At the the bands' velocities (r²SCAN, with PBEsol's spin-orbit correction) level, LiMg3Hg in Cmcm shows a plasma energy in r2SCAN, with any correction for spin-orbit coupling of 5.33 eV.